InY4S3 (space group I4/mmm) was studied in r²SCAN, where its bulk modulus equals 79 GPa.
Mn2HgGeO6 (space group R3) was studied in PET-OMat-S (machine-learned potential), where its elastic constant C44 equals 27.31 GPa, its ν (Hill average) equals 0.346, its longitudinal acoustic velocity (polycrystalline average) equals 5.254 km/s, its polycrystalline shear wave velocity equals 2.547 km/s and its Debye temperature from elastic constants equals 376.9 K.